{"formula": "ordered HgSe0.5Te0.5(110) slab", "sg": "Pmn21", "case": "12.0 Å film", "xc": "PBEsol+D3(BJ)", "electron affinity [eV]": 4.32}
{"formula": "KNa2P(010) slab", "sg": "Pmmn", "case": "12.8 Å film", "xc": "r2SCAN+D3(BJ)", "electron affinity [eV]": 1.87}
{"formula": "AgCdGaTe3(010) slab", "sg": "Cm", "case": "6.7 Å film", "xc": "rMS-RPBEl", "electron affinity [eV]": 3.68}
{"formula": "TiSn3S3Se5", "sg": "Pm", "case": "sheet, 2 layers", "xc": "r2SCAN+D3(BJ)", "remark": "doubtful", "electron affinity [eV]": 5.93}
{"formula": "Sn2InSbSe5", "sg": "Cmc21", "case": "two-dimensional structure, 1 layer", "xc": "DFT-LDA", "electron affinity [eV]": 3.99}
{"formula": "GeBiSbTe4", "sg": "C2/m", "case": "two-dimensional structure, 2 layers", "xc": "DFT-LDA", "electron affinity [eV]": 4.46}
{"formula": "monoclinic Lu2O3(100) slab", "sg": "C2/m", "case": "4.5 Å film", "xc": "r2SCAN+D3(BJ)-ATM", "electron affinity [eV]": 2.06, "measured": "Lu2O3 (Ia-3): electron affinity 2 eV"}
{"formula": "KCoCl3(10-10) slab", "sg": "P63/mmc", "case": "5.9 Å film", "xc": "HSE06 hybrid DFT", "electron affinity [eV]": 2.55}
{"formula": "PbBiO2Cl", "sg": "Cmcm", "case": "(110) surface, 20.4 Å film", "xc": "DFT-LDA", "electron affinity [eV]": 3.69}
{"formula": "In3AsSSe2(100) slab", "sg": "Pmn21", "case": "6.2 Å film", "xc": "BEEF-vdW", "electron affinity [eV]": 4.67}
{"formula": "ordered PbS0.2Te0.8(010) slab", "sg": "C2/m", "case": "6.7 Å film", "xc": "r2SCAN meta-GGA", "electron affinity [eV]": 4.27}
{"formula": "TaSe2H", "sg": "R3m", "case": "two-dimensional structure, 1 layer", "xc": "r2SCAN+D3(BJ)", "electron affinity [eV]": 3.64}
{"formula": "In2B2As3Sb(010) slab", "sg": "Cm", "case": "9.3 Å film", "xc": "HSEsol", "remark": "doubtful: this k-mesh is coarse for a metal", "electron affinity [eV]": 4.20}
{"formula": "monoclinic ZnAs2(001) slab", "case": "11.7 Å film", "xc": "optB88-vdW", "electron affinity [eV]": 4.83}
{"formula": "ScSe2", "case": "(001) film, about 10 Å thick, with S for the outermost Se", "xc": "HSE06 hybrid DFT", "electron affinity [eV]": 4.14}
{"formula": "BaSrAgBi(110) slab", "sg": "F-43m", "case": "11.5 Å film", "xc": "r2SCAN+SOC", "electron affinity [eV]": 2.72}
{"formula": "ZnTe", "sg": "F-43m", "case": "(110) surface, 4.3 Å film", "xc": "HSE06@PBE", "electron affinity [eV]": 2.71, "measured": "ZnTe (cubic, F-43m): electron affinity 3.53 eV (298 K)"}
{"formula": "ordered Hg0.75Zn0.25Te(100) slab", "sg": "I-42m", "case": "12.8 Å film", "xc": "HSE06 hybrid DFT", "electron affinity [eV]": 3.94}
{"formula": "Zn4SSe2Te", "sg": "R3m", "case": "(11-20) surface, 6.0 Å film", "xc": "r2SCAN meta-GGA", "electron affinity [eV]": 3.47}
{"formula": "In2AlAs2Sb(010) slab", "sg": "Cm", "case": "6.5 Å film", "xc": "DFT-LDA", "electron affinity [eV]": 4.72}
{"formula": "CaMnCl6", "sg": "C2", "case": "two-dimensional structure, 1 layer", "xc": "DFT-LDA", "electron affinity [eV]": 6.33}
{"formula": "UB2O6", "sg": "C2/c", "case": "two-dimensional structure, 1 layer", "xc": "r2SCAN+D3(BJ)", "electron affinity [eV]": 5.36}
{"formula": "HfSn2Se6", "sg": "P-31m", "case": "two-dimensional structure, 1 layer", "xc": "rev-vdW-DF2", "electron affinity [eV]": 5.96}
{"formula": "ordered In0.5Al0.5S(100) slab", "sg": "I4/mcm", "case": "3.9 Å film", "xc": "HSE06 hybrid DFT", "electron affinity [eV]": 5.01}